Simulation summary

Compound; Space group; System; Theory; Remark; Result
hexagonal GeHf4N2P; P-6m2; V_P^0 center, 32-atom cell, from the pure elements; r²SCAN; -; formation energy 3.37 eV
BaSr2Pd; Cmcm; Hf substituting for Sr, 1 in 12; r²SCAN; -; substitution energy 1.46 eV
tetragonal AuIn3Pd12; P4/mmm; V_Pd^0 center (site 3 of 5), 32-atom cell; rev-vdW-DF2; -; density of states within about 0.4 eV of the Fermi level 0.812 states/eV per atom
orthorhombic N2Zr3; Immm; -; r2SCAN+SOC; -; density of states within about 0.2 eV of the Fermi level 0.400 states/eV per atom
AgRh3Pt5; Fmm2; -; HSE; -; formation energy 0.06 eV/atom
Pd2Si; P4/nmm; (100) surface, 9.3 Å film; HSE; doubtful: it includes the strain energy of another functional's geometry; surface energy 1.33 J/m2
GeTe; -; Se_Te center in a sheet, 11.1% Se; HSE; -; "computed widest gap near the Fermi level 2.281 eV; computed gap between filled and empty levels 2.281 eV"
rhombohedral Ge2Sc3; R-3; Ta_Sc center (13-fold site), 1 in 18; GGA-PBEsol; -; density of states within about 0.4 eV of the Fermi level 0.784 states/eV per atom
monoclinic CoNb2Si2; C2/m; Fe_Co center, 1 in 6; r²SCAN; -; substitution energy 0.60 eV
orthorhombic Bi4SbY5(100); Immm; 8.8 Å film; SG4; doubtful: it includes the strain energy of another functional's geometry; surface energy 1.05 J/m2
trigonal CoFe2O9Sr3; P-3m1; Ca_Sr center (site 2 of 2), 1 in 9; r2SCAN+rVV10; -; "density of states within about 0.4 eV of the Fermi level 0.238 states/eV per atom; spin polarisation near the Fermi level -32.28 %; net spin moment of the cell 29.16 μB; largest spin moment on one atom 3.096 μB"
orthorhombic Al2B2GaN5; Imm2; -; LDA; -; electron effective mass 0.42 m_e
Mo3Nb2Se10; -; Ta_Nb center (site 2 of 2) in a sheet, 1 in 4; HISS; -; density of states within about 0.4 eV of the Fermi level 0.112 states/eV per atom
α-cristobalite BeF2; P41212; O_F center, 1 in 16; HSE; -; substitution energy 3.85 eV
monoclinic As2Cu2O7; C2/c; -; optPBE-vdW; "not the ground state; doubtful: the moment doesn't fit the electron count, so bands are partly filled on this k-mesh"; largest spin moment on one atom 0.603 μB
Cs2NaLi3As2; Pm; Sr substituting for Na, 1 in 4; r2SCAN+D3(BJ); doubtful: it includes the strain energy of another functional's geometry; substitution energy 0.30 eV
Ge6Sn3SiC6; Pm; -; GGA-PBEsol; -; volume 15.5 Å³/atom
tetragonal AgBHg2Se4; I-4; -; GGA-PBEsol; -; computed gap between filled and empty levels 0.000 eV
orthorhombic La4Pd3Pt; Pmm2; -; HSE; -; density of states within about 0.4 eV of the Fermi level 0.646 states/eV per atom
GaAl5N5P; R3; -; GW (G0W0 from HSE06); -; "computed widest gap near the Fermi level 4.074 eV; computed gap between filled and empty levels 4.074 eV"
Ti6PdIn; Pm-3; -; r2SCAN+rVV10; -; density of states within about 0.4 eV of the Fermi level 1.177 states/eV per atom
NiAgS4; P2/c; neutral S vacancy (site 2 of 2), 24-atom cell; r²SCAN; -; "mean outward shift of the defect site's first shell of neighbours -0.140 Å; largest shift of a host atom 1.568 Å"
rhombohedral ordered YSc0.75In0.25N2; R3m; V_N^0 center (site 5 of 8), 48-atom cell; HSE; -; "computed widest gap near the Fermi level 0.992 eV; computed gap between filled and empty levels 0.000 eV"
monoclinic ordered Mo0.25W0.75Rh2; Cm; -; HSE; -; density of states within about 0.4 eV of the Fermi level 0.523 states/eV per atom
Sc5Se4Si; -; (100) slab, about 9 Å thick ({310} on the underlying cubic axes), with Te for the outermost Se; GGA-PBEsol; -; density of states within about 0.2 eV of the Fermi level 0.488 states/eV per atom
Ru4IrNiAl4; P4mm; neutral Ni-on-Ir antisite, 40-atom cell, from the pure elements; GGA-PBEsol; -; formation energy 0.14 eV
Y2GeAs; -; (010) film, about 11 Å thick (on the ordered crystal's own axes), with Lu for the outermost Y; GGA-PBEsol; -; "mean distance to the nearest neighbour 2.815 Å; height between the outermost atoms 8.496 Å; distance from a replaced site to the nearest atom of the rest of the film 2.902 Å"
tetragonal SiU3; -; -; MGGAC; -; density of states within about 0.2 eV of the Fermi level 1.234 states/eV per atom
tetragonal Al2CaPdPt; P4/nmm; -; HSE; -; density of states within about 0.4 eV of the Fermi level 0.381 states/eV per atom
InBi3Te4; I4/mmm; neutral In vacancy, 40-atom cell; HSE; doubtful; density of states within about 0.4 eV of the Fermi level 0.438 states/eV per atom
Sc3Co2Si4; C2/m; (010) surface, 3.9 Å film; LDA; -; work function 3.21 eV
triclinic Ag6Au2Mn; P-1; -; HSE; -; computed band gap 0.00 eV